Computed values

TaN (P$\bar{6}$m2), (10$\bar{1}$0) cleavage through a layer of substitutional Cu on Ta sites, WC structure type, 2.95 Cu/nm² = 1 per 4 primitive 2D cells, no net cell charge, interplanar spacing at the cut 1.70 Å, terminations N and Ta on the two faces
functional: r²SCAN
remark: not checked against measurements; r2SCAN probably overstates the clean faces' magnetism; the clean faces are a reconstruction, which may need heat to form
change in relaxed cleavage energy per copper atom (energy of segregation from the crystal to the cleaved surface, negative means embrittlement): -0.56 eV
relative change in relaxed W$_{sep}$ vs. the pure crystal: -6.4 %
ideal work of separation to form two relaxed surfaces: 3.90 J/m2